Calculated properties

crystal & symmetry & functional & elastic constant (C11) [GPa] & elastic constant (C12) [GPa] & elastic constant (C13) [GPa] & elastic constant (C33) [GPa] & elastic constant (C44) [GPa] & elastic constant (C14) [GPa] \\
\hline
Sr2CuGa & R3m & r2SCAN+rVV10 & 53.0 & 18.4 & 12.2 & 25.3 & 5.9 & 2.5 \\